Computed values

According to r²SCAN+rVV10, SbI3Cl8 (space group P-1, No. 2) has a highest Γ-point phonon frequency without LO–TO splitting of 358 cm⁻¹, a frequency of the most intense Raman mode in the 150–450 cm⁻¹ range of 339 cm⁻¹, a Raman efficiency of the most intense line between 150 and 450 cm⁻¹ of 2346.4 10⁻⁹ per cm and steradian, a Raman efficiency summed over all non-longitudinal modes between 150 and 450 cm⁻¹ of 6111.5 10⁻⁹ per cm and steradian and an integrated intensity of the strongest Raman peak between 150 and 450 cm⁻¹ relative to the whole spectrum of 22 %. According to r²SCAN+rVV10, SnCl3 (space group C2, No. 5) has a highest Γ-point phonon frequency without LO–TO splitting of 301 cm⁻¹, a frequency of the most intense Raman mode in the 150–450 cm⁻¹ range of 278 cm⁻¹, a Raman efficiency of the most intense line between 150 and 450 cm⁻¹ of 3692.5 10⁻⁹ per cm and steradian, a Raman efficiency summed over all non-longitudinal modes between 150 and 450 cm⁻¹ of 8444.8 10⁻⁹ per cm and steradian and an area fraction of the most intense Raman band in the 150–450 cm⁻¹ range among all bands above 50 cm⁻¹ (excluding longitudinal modes) of 28 %. At the r²SCAN+rVV10 level, CsBrCl2 (space group R-3m, No. 166) shows a highest Γ-point phonon frequency without LO–TO splitting of 274 cm⁻¹, a frequency of the most intense Raman mode in the 150–450 cm⁻¹ range of 274 cm⁻¹, a Raman efficiency of the most intense line between 150 and 450 cm⁻¹ of 1041.5 10⁻⁹ per cm and steradian, a Raman efficiency summed over all non-longitudinal modes between 150 and 450 cm⁻¹ of 1041.5 10⁻⁹ per cm and steradian and an integrated intensity of the strongest Raman peak between 150 and 450 cm⁻¹ relative to the whole spectrum of 52 %.